Within r²SCAN, an O atom (bonded to 2 In and 1 Ga; 3.28 Å from the defect) at an O vacancy (charge 0; the missing O was bonded to 4 In; nearest metals In at 1.6 Å, In at 2.2 Å, In at 2.2 Å, In at 2.6 Å and In at 3.6 Å) in amorphous In-Ga-O with In:Ga = 2:1 (remark: such values missed their lab check; a learned potential made the glass; the sign means little, as η is near 1) is found to have a C_Q(¹⁷O) of 3.92 MHz and an EFG asymmetry parameter η of 0.96.
Within HSE06 on r2SCAN geometries, an O atom (bonded to 1 Ga and 2 Zn; 3.43 Å from the defect) at interstitial H (charge -1; as H on metal; nearest metals Zn at 1.7 Å, Ga at 1.8 Å, Ga at 2.7 Å, Zn at 2.8 Å and Zn at 3.0 Å) in amorphous Ga-Zn-O with Ga:Zn = 1:2 (remark: such values missed their lab check; a learned potential made the glass; usually not the lowest form at this charge; includes a lasting rearrangement of the glass; the sign means little, as η is near 1) is found to have a C_Q(¹⁷O) of 2.94 MHz.
An O atom (bonded to 1 In and 3 Ga; to 3 Ga without the defect; 3.34 Å from the defect) at interstitial H (charge -1; as a hydroxyl; nearest metals Ga at 2.4 Å, Ga at 2.6 Å, In at 2.6 Å, Ga at 2.7 Å and In at 3.0 Å) in amorphous In-Ga oxide (In:Ga = 1:2) was studied in LAK on r2SCAN geometries (remark: such values missed their lab check; a learned potential made the glass; metals trap two of the electrons, and in HSE06 such forms are almost never as stable as charge +1), where its C_Q(¹⁷O) equals 4.33 MHz.
Within LAK on r2SCAN geometries, an O atom (bonded to 2 Ga and 1 Zn; to 3 Ga and 1 Zn without the defect; 2.20 Å from the defect) at an O vacancy (charge 0; the missing O was bonded to 3 Ga; nearest metals Ga at 1.3 Å, Ga at 1.8 Å, Ga at 2.9 Å, Zn at 3.4 Å and Ga at 3.5 Å) in amorphous Ga-Zn-O with Ga:Zn = 2:1 (remark: such values missed their lab check; a learned potential made the glass; includes a lasting rearrangement of the glass) is found to have a C_Q(¹⁷O) of 4.97 MHz.
Within r²SCAN, an O atom (bonded to 2 In and 1 Ga; to 1 In and 2 Ga without the defect; 3.22 Å from the defect) at an O vacancy (charge 0; the missing O was bonded to 2 In and 1 Ga; nearest metals Ga at 1.5 Å, In at 2.4 Å, In at 2.5 Å, Zn at 2.9 Å and Ga at 2.9 Å) in amorphous In-Ga-Zn-O (In:Ga:Zn = 2:3:1) (remark: such values missed their lab check; a learned potential made the glass) is found to have a C_Q(¹⁷O) of 5.28 MHz and an EFG asymmetry parameter η of 0.27.
Within HSE06 on r2SCAN geometries, an O atom (bonded to 4 Zn; 2.46 Å from the defect) at an O vacancy holding one H (charge -1; as H on metal; the missing O was bonded to 2 In and 2 Zn; nearest metals In at 1.4 Å, In at 2.3 Å, Zn at 2.4 Å, Zn at 3.1 Å and Zn at 3.1 Å) in amorphous In-Ga-Zn-O (In:Ga:Zn = 2:1:3) (remark: such values missed their lab check; a learned potential made the glass; it may ionize in a larger cell; metals trap two of the electrons, and in HSE06 such forms are almost never as stable as charge +1) is found to have a C_Q(¹⁷O) of 2.86 MHz.
Within r²SCAN, an O atom (bonded to 3 Ga at 1.81 to 2.23 Å) in amorphous Ga-Zn-O with Ga:Zn = 5:1 (sample 6, generated by quenching, no defect introduced) (remark: such values missed their lab check; a learned potential made the glass) is found to have a C_Q(¹⁷O) of 5.34 MHz and an EFG asymmetry parameter η of 0.22.
An O atom (bonded to 3 In and 1 Ga; 3.99 Å from the defect) at an O vacancy holding one H (charge +1; as H on metal; the missing O was bonded to 3 In and 1 Ga; nearest metals Ga at 2.0 Å, In at 2.1 Å, In at 2.2 Å, In at 2.4 Å and In at 3.6 Å) in amorphous In-Ga oxide (In:Ga = 3:1) was studied in LAK on r2SCAN geometries (remark: such values missed their lab check; a learned potential made the glass), where its C_Q(¹⁷O) equals 2.15 MHz.
An O atom (bonded to 1 In, 1 Ga and 1 Zn; 2.64 Å from the defect) at an O vacancy holding one H (charge +1; as H on metal; the missing O was bonded to 1 In and 2 Ga; nearest metals Ga at 1.9 Å, In at 2.1 Å, Ga at 2.4 Å, Zn at 2.8 Å and In at 3.6 Å) in amorphous In-Ga-Zn-O (In:Ga:Zn = 1:2:1) was studied in HSE06 on r2SCAN geometries (remark: such values missed their lab check; a learned potential made the glass), where its C_Q(¹⁷O) equals 2.62 MHz.
An O atom (bonded to 4 In at 2.09 to 2.21 Å) in amorphous form of In₂O₃ (sample 5, generated by quenching, no defect introduced) was studied in HSE06 on r2SCAN geometries (remark: such values missed their lab check; a learned potential made the glass), where its C_Q(¹⁷O) equals 1.75 MHz.
An O atom (bonded to 4 In; 3.87 Å from the defect) at an O vacancy holding one H (charge +1; as H on metal; the missing O was bonded to 2 In and 2 Zn; nearest metals Zn at 1.9 Å, In at 2.2 Å, In at 2.3 Å, Zn at 2.7 Å and In at 3.8 Å) in amorphous In-Zn-O with In:Zn = 5:1 was studied in HSE06 on r2SCAN geometries (remark: such values missed their lab check; a learned potential made the glass), where its C_Q(¹⁷O) equals 2.52 MHz.
Within LAK on r2SCAN geometries, an O atom (bonded to 1 Ga and 3 Zn; 3.00 Å from the defect) at an O vacancy (charge 0; the missing O was bonded to 2 Ga and 1 Zn; nearest metals Ga at 1.3 Å, Ga at 1.5 Å, Zn at 2.6 Å, Zn at 3.1 Å and Zn at 3.1 Å) in amorphous Ga-Zn-O with Ga:Zn = 1:5 (remark: such values missed their lab check; a learned potential made the glass) is found to have a C_Q(¹⁷O) of 1.29 MHz.
An O atom (bonded to 1 In and 3 Zn at 1.98 to 2.05 Å) in amorphous In-Zn oxide (In:Zn = 1:2) (defect-free, quenched sample 6) was studied in r²SCAN (remark: such values missed their lab check; a learned potential made the glass), where its C_Q(¹⁷O) equals -2.08 MHz and its EFG asymmetry parameter η equals 0.87.
Within HSE06 on r2SCAN geometries, an O atom (bonded to 1 In and 3 Zn at 2.00 to 2.08 Å) in amorphous In-Zn-O with In:Zn = 1:3 (sample 7, generated by quenching, no defect introduced) (remark: such values missed their lab check; a learned potential made the glass; the sign means little, as η is near 1) is found to have a C_Q(¹⁷O) of -1.94 MHz.
An O atom (bonded to 4 Zn at 1.93 to 2.06 Å) in amorphous In-Ga-Zn-O (In:Ga:Zn = 1:1:2) (sample 8, generated by quenching, no defect introduced) was studied in HSE06 on r2SCAN geometries (remark: such values missed their lab check; a learned potential made the glass), where its C_Q(¹⁷O) equals -2.70 MHz.
Within r²SCAN, an O atom (bonded to 1 In and 3 Zn; 3.23 Å from the defect) at an O vacancy (charge 0; the missing O was bonded to 4 Zn; nearest metals Zn at 1.6 Å, Zn at 1.8 Å, Zn at 1.8 Å, Zn at 2.2 Å and Zn at 2.7 Å) in amorphous In-Zn oxide (In:Zn = 1:5) (remark: such values missed their lab check; a learned potential made the glass; it may ionize in a larger cell; the sign means little, as η is near 1) is found to have a C_Q(¹⁷O) of -2.54 MHz and an EFG asymmetry parameter η of 0.95.
Within LAK on r2SCAN geometries, an O atom (bonded to 3 In and 1 Zn; 3.10 Å from the defect) at interstitial H (charge -1; as H on metal; nearest metals Zn at 2.0 Å, In at 2.0 Å, Zn at 2.0 Å, Zn at 2.3 Å and Zn at 3.1 Å) in amorphous In-Zn oxide (In:Zn = 2:1) (remark: such values missed their lab check; a learned potential made the glass; it may ionize in a larger cell; usually not the lowest form at this charge) is found to have a C_Q(¹⁷O) of 1.67 MHz.
An O atom (bonded to 1 Ga and 2 Zn; 3.91 Å from the defect) at an O vacancy (charge 0; the missing O was bonded to 2 Ga and 1 Zn; nearest metals Ga at 1.5 Å, Ga at 1.6 Å, Zn at 2.2 Å, Zn at 3.6 Å and Zn at 3.6 Å) in amorphous In-Ga-Zn-O (In:Ga:Zn = 1:4:1) was studied in r²SCAN (remark: such values missed their lab check; a learned potential made the glass), where its C_Q(¹⁷O) equals 3.16 MHz and its EFG asymmetry parameter η equals 0.72.
An O atom (bonded to 1 In, 2 Ga and 1 Zn; 3.97 Å from the defect) at interstitial H (charge +1; as a hydroxyl; nearest metals Zn at 2.3 Å, Zn at 2.4 Å, Zn at 2.8 Å, Zn at 2.9 Å and In at 2.9 Å) in amorphous In-Ga-Zn-O (In:Ga:Zn = 1:3:6) was studied in LAK on r2SCAN geometries (remark: such values missed their lab check; a learned potential made the glass; the sign means little, as η is near 1), where its C_Q(¹⁷O) equals 3.85 MHz.
Within HSE06 on r2SCAN geometries, an O atom (bonded to 1 In and 2 Ga; 3.59 Å from the defect) at interstitial H (charge -1; as a hydroxyl; nearest metals Ga at 2.3 Å, Ga at 2.8 Å, Ga at 2.8 Å, Ga at 2.8 Å and Ga at 3.2 Å) in amorphous In-Ga oxide (In:Ga = 1:5) (remark: such values missed their lab check; a learned potential made the glass; the structure isn't a minimum in HSE06; metals trap two of the electrons, and in HSE06 such forms are almost never as stable as charge +1) is found to have a C_Q(¹⁷O) of 5.72 MHz.
An O atom (bonded to 2 Ga and 2 Zn; to 2 Ga and 1 Zn without the defect; 2.58 Å from the defect) at interstitial H (charge -1; as H on metal; nearest metals Zn at 1.6 Å, Zn at 2.2 Å, Zn at 2.4 Å, Zn at 2.8 Å and Ga at 2.8 Å) in amorphous Ga-Zn-O with Ga:Zn = 1:1 was studied in LAK on r2SCAN geometries (remark: such values missed their lab check; a learned potential made the glass; usually not the lowest form at this charge; includes a lasting rearrangement of the glass), where its C_Q(¹⁷O) equals -4.40 MHz.
Within HSE06 on r2SCAN geometries, an O atom (bonded to 2 In and 2 Zn; 2.68 Å from the defect) at interstitial H (charge -1; as a hydroxyl; nearest metals Zn at 2.3 Å, In at 2.5 Å, Zn at 2.5 Å, Zn at 2.7 Å and In at 3.0 Å) in amorphous In-Zn-O with In:Zn = 1:1 (remark: such values missed their lab check; a learned potential made the glass; it may ionize in a larger cell; metals trap two of the electrons, and in HSE06 such forms are almost never as stable as charge +1; includes a lasting rearrangement of the glass) is found to have a C_Q(¹⁷O) of 2.66 MHz.
An O atom (bonded to 3 Ga; 3.71 Å from the defect) at an O vacancy (charge 0; the missing O was bonded to 3 Ga; nearest metals Ga at 1.4 Å, Ga at 1.7 Å, Ga at 2.5 Å, Ga at 3.3 Å and Ga at 3.4 Å) in amorphous form of Ga₂O₃ was studied in r²SCAN (remark: such values missed their lab check; a learned potential made the glass), where its C_Q(¹⁷O) equals 5.51 MHz and its EFG asymmetry parameter η equals 0.24.
Within HSE06 on r2SCAN geometries, an O atom (bonded to 3 In and 1 Ga; 3.32 Å from the defect) at interstitial H (charge +1; as a hydroxyl; nearest metals Zn at 2.3 Å, Zn at 2.4 Å, Zn at 2.5 Å, Ga at 2.6 Å and In at 2.9 Å) in amorphous InGaZnO4 (cooled at 3 K/ps) (remark: such values missed their lab check; a learned potential made the glass; includes a lasting rearrangement of the glass) is found to have a C_Q(¹⁷O) of -2.77 MHz.